Calculated properties

An Al-for-Si substitution (Al<sub>Si</sub>) in rock salt SiC [Fm-3m, No. 225] (x_Al = 6.25%) was studied in GFN1-xTB (tight binding), where its DOS near E<sub>F</sub> (about ±0.4 eV) equals 0.152 states/eV per atom.
Within DFT (LDA), a Ge-for-Sb substitution (Ge<sub>Sb</sub>) (site 1 of 2) in Ga<sub>3</sub>AsSb<sub>2</sub> [P3m1, No. 156] (+3% equibiaxial strain in (0001) ∥ cubic {111}, replacing 1 in every 8) is found to have a DOS near E<sub>F</sub> (about ±0.4 eV) of 0.155 states/eV per atom.
Co<sub>2</sub>HfSi<sub>2</sub> [I4/mmm, No. 139] was studied in DFT-PBE, where its DOS near E<sub>F</sub> (about ±0.4 eV) equals 0.570 states/eV per atom.
P incorporated on the C sublattice (P_C) in Nb2WCN2 [P3m1] (site fraction 1/4) was studied in DFT (LDA), where its DOS near E<sub>F</sub> (about ±0.4 eV) equals 0.164 states/eV per atom.
Si substituting for Ga in BaGa2H2 [P-3m1] (1 in 12) was studied in DFT-r2SCAN, where its DOS near E<sub>F</sub> (about ±0.4 eV) equals 0.116 states/eV per atom.
Within DFT (LDA), an As-for-Sn substitution (As<sub>Sn</sub>) in ordered Ge<sub>0.5</sub>SiSn<sub>0.5</sub>C [I-4m2, No. 119] (1 of 5 replaced) is found to have a DOS near E<sub>F</sub> (about ±0.4 eV) of 0.109 states/eV per atom.
Within DFT-PBEsol, ordered Ti<sub>0.5</sub>Zr<sub>0.5</sub>Ge<sub>0.5</sub>Si<sub>1.5</sub> [C222, No. 21] is found to have a DOS near E<sub>F</sub> (about ±0.4 eV) of 0.347 states/eV per atom.
An As-for-Ge substitution (As<sub>Ge</sub>) (site 2 of 6) in PbSi<sub>5</sub>Ge<sub>6</sub> [P3m1, No. 156] (1 of 18 replaced) was studied in DFT (LDA) (remark: doubtful), where its DOS near E<sub>F</sub> (about ±0.4 eV) equals 0.206 states/eV per atom.
A neutral vanadium vacancy defect (Va<sub>V</sub>) (site 2 of 2) in ordered Hf<sub>0.5</sub>Ti<sub>0.5</sub>VO<sub>4</sub> [Cmm2, No. 35] (supercell size: 24 atoms) was studied in DFT-PBEsol, where its DOS near E<sub>F</sub> (about ±0.4 eV) equals 0.146 states/eV per atom, its spin polarisation in the vicinity of the Fermi level equals -26.18 % and its largest local spin magnetic moment μ<sub>spin</sub> equals 0.295 μB.
Within DFT-PBEsol, a neutral W-on-Ta antisite defect (W<sub>Ta</sub>) in TaWO<sub>4</sub> [Cmmm, No. 65] (supercell size: 24 atoms) is found to have a DOS near E<sub>F</sub> (about ±0.4 eV) of 0.361 states/eV per atom.
A neutral Ti vacancy defect (Vac<sub>Ti</sub>) (site 1 of 3) in Ti<sub>5</sub>NbRu<sub>6</sub> [I4/mmm, No. 139] (supercell size: 24 atoms) was studied in DFT-PBEsol (remark: doubtful), where its DOS near E<sub>F</sub> (about ±0.4 eV) equals 0.373 states/eV per atom.
Within DFT-PBEsol, a neutral Ag vacancy defect (Vac<sub>Ag</sub>) in TiAgAl<sub>2</sub> [P4/mmm, No. 123] (supercell size: 32 atoms) is found to have a DOS near E<sub>F</sub> (about ±0.4 eV) of 0.533 states/eV per atom.